Simulation summary

With PET-OMat-S (machine-learned potential), we obtain for MoGeSi in I4mm a lowest optical phonon frequency at Γ (imaginary shown as negative) of 186.6 cm-1.
Calculations on Hg3Zn2SeTe4 in R3m with Stillinger-Weber (force field) yield a lowest optical phonon frequency at Γ (imaginary shown as negative) of 24.45 cm-1.
With PBEsol, we obtain for rhombohedral ScInO3 in R3c a lowest optical phonon frequency at Γ (imaginary shown as negative) of 141.7 cm-1 and a ⟨ε_∞⟩ of 4.788.
With PBEsol, we obtain for tetragonal Li3Cl2I in I4/mmm (remark: doubtful) a lowest optical phonon frequency at Γ (imaginary shown as negative) of -95.35 cm-1.
Calculations on monoclinic ordered TiNiGe0.5Si0.5 in P2_1/m with MACE-MPA-0 (machine-learned potential) yield a lowest optical phonon frequency at Γ (imaginary shown as negative) of 101.1 cm-1.
With PET-MAD-S 1.6+D3(BJ) (machine-learned potential), we obtain for trigonal ZrSn3Se8 in P-3m1 a lowest optical phonon frequency at Γ (imaginary shown as negative) of 58.01 cm-1.
With MACE-MPA-0 (machine-learned potential), we obtain for monoclinic ordered Sb2Se0.5Te2.5 in Cm a lowest optical phonon frequency at Γ (imaginary shown as negative) of 35.49 cm-1.
With MACE-MPA-0 (machine-learned potential), we obtain for Hf2ZrCN2 in I4/mmm a lowest optical phonon frequency at Γ (imaginary shown as negative) of 106.1 cm-1.